First-principles data

We ran MACE-MPA-0 (machine-learned potential) on the (010) surface of ScTeSe [Cmcm] (7.2 Å film) and found that its E_surf is 0.49 J m⁻².
We ran PET-MAD-S 1.6 (machine-learned potential) on HfAg₄Zn₅(110) [No. 123] (4.3 Å film) and found that its E_surf is 1.07 J m⁻².
When the (10-10) surface of ScAuIn [P63/mmc] (12.4 Å film) is calculated with r2SCAN+D3(BJ)-ATM (remark: doubtful: it includes the strain energy of another functional's geometry), the E_surf is 1.50 J m⁻².
We ran r2SCAN on the (110) surface of La6CN2 [P-1] (9.2 Å film) (remark: doubtful: it includes the strain energy of another functional's geometry) and found that its E_surf is 0.76 J m⁻².
When the (11-20) surface of Mo3Ru5 [P-6m2] (6.8 Å film) is calculated with PBEsol, the E_surf is 3.21 J m⁻².
When the (11-20) surface of Hf4ZnInC2 [P-6m2] (8.2 Å film) is calculated with PBEsol, the E_surf is 2.23 J m⁻².
We ran r2SCAN on Au₄Ag₄Sn(110) [No. 139] (18.9 Å film) and found that its E_surf is 1.12 J m⁻².
We ran PET-OMat-S (machine-learned potential) on MoNi₂Zn(110) [No. 123] (7.4 Å film) and found that its E_surf is 2.16 J m⁻².
We ran PBEsol on Ta₂WCo₉(0001) [No. 164] (6.2 Å film) and found that its E_surf is 3.02 J m⁻².
We ran r2SCAN on Sc₃Rh₄Cu(101̄0) [No. 166] (6.4 Å film) and found that its E_surf is 2.03 J m⁻².
When the (110) surface of MgYPd2 [P4/mmm] (7.1 Å film) is calculated with r2SCAN, the E_surf is 1.07 J m⁻².
We ran r2SCAN on the (111) surface of CuSn2 [Fm-3m] (7.4 Å film) and found that its E_surf is 0.42 J m⁻².